Formula; Symmetry; Method; Optical dielectric constant (real part, 633 nm); Dielectric loss factor ε″ at 633 nm wavelength
GaRhTi2; Cmmm, no. 65; DFT-r2SCAN; 2.3; 26